Calculated properties

DFT-PBEsol run on rock salt RbBr (space group Fm-3m), (0 0 1) slab, 13.6 Å thick film finished: electron affinity = 1.61 eV
DFT-HSE06 run on BN (space group P-6m2), atomically thin sheet, number of layers: 2 (remark: doubtful) finished: electron affinity = 0.97 eV [experiment: BN (cubic, F-43m): electron affinity -0.3 eV]